DFT results

Q: What does PBEsol give for the (11-20) surface plane of HfNbCN (P3m1) (t_film = 4.7 Å)?
A: The work function is 3.92 eV.

Q: What does HSE06 give for substitutional bromine on the sulfur site (site 3 of 4) in PbSn3S4 (Pm) (1 of 16 replaced)?
A: The calculated widest gap near the Fermi level is 0.791 eV and the calculated gap between filled and empty levels is 0.000 eV.

Q: What does HSE06 give for a (110)-oriented slab of ZrTe (thickness ≈ 10 Å, S substituted for the outermost Te)?
A: The work function is 3.46 eV.

Q: What does r2SCAN give for substitutional boron on the carbon site (next to 6 Nb) in TiNbCAs (P-3m1) (1 of 8 replaced)?
A: The substitution energy is 0.07 eV.

Q: What does WC give for the (110) surface plane of Pb4SnS5 (I4/m) (t_film = 19.7 Å)?
A: The ionization energy is 3.99 eV.

Q: What does PET-OMat-S (machine-learned potential) give for Co2Ni2PdPt5Cu6 (P1)?
A: The volume is 13.1 Å³/atom.

Q: What does HSE06 give for the (11-20) surface plane of EuCdPb (P6_3mc) (t_film = 10.0 Å)?
A: The calculated band gap is 0.00 eV.

Task: estimate the PBEsol result for the (001) surface plane of Ca2NF (Fd-3m) (t_film = 9.9 Å).
Answer: calculated smallest direct gap 1.422 eV

Task: estimate the r2SCAN result for the (001) surface of Ni2SeTe2 (P-1) (9.9 Å film).
Answer: density of states within about 0.2 eV of the Fermi level 0.612 states/eV per atom

Q: What does r2SCAN give for the (10-10) surface plane of TiTa2Mo6 (P-31m) (t_film = 13.3 Å)?
A: The work function is 4.58 eV.

Task: estimate the vdW-DF3-opt1 result for the (010) surface plane of Sc2CuGe2 (C2/m) (t_film = 6.0 Å).
Answer: work function 4.12 eV

Q: What does MS-PBEl give for the (11-20) surface plane of SrHOBr (P6_3mc) (t_film = 4.1 Å)?
A: The ionization energy is 6.29 eV.

Q: What does r2SCAN give for the (11-20) surface plane of AlB2-type BaGa2 (P6/mmm) (t_film = 13.1 Å)?
A: The mean distance to the nearest neighbour is 2.843 Å, the distance between the film's outermost nuclei is 11.39 Å and the shortest distance between two atoms is 2.434 Å.

Task: estimate the HSE06 result for the (010) surface plane of GaAl3P2Sb2 (Cm) (t_film = 10.3 Å).
Answer: calculated smallest direct gap 1.540 eV

Task: estimate the HSE06 result for substitutional manganese on the cobalt site in CoAg (R-3m) (1 of 16 replaced) (remark: doubtful: it includes the strain energy of another functional's geometry).
Answer: substitution energy -2.37 eV

Q: What does r2SCAN give for LaY3Lu2N6 (C2)?
A: The hole mass (harmonic mean over directions) is 0.406 m_e.